Calculations on ScRuNiSn (space group F-43m) with PET-OMat-S (machine-learned potential) (remark: without LO-TO splitting) yield a highest-frequency Γ mode without LO–TO splitting of 237 cm⁻¹.
With PBEsol, we obtain for TiPdPtGa (space group F-43m) (remark: without LO-TO splitting) a highest-frequency Γ mode without LO–TO splitting of 202 cm⁻¹.